Simulation summary

crystal & case & functional & remark & transition level above valence band of amorphous In2O3 (+2/+1) [eV] & transition level above valence band of amorphous In2O3 (+1/0) [eV] \\
\hline
an O vacancy with Mg in place of Hf beside it near the interface of amorphous HfO2 on amorphous In2O3 & 0.0 Å into the amorphous HfO2 from interface 1 & HSE06 & one site in one model; a metastable level; this method missed its lab check & 1.66 & 1.10 \\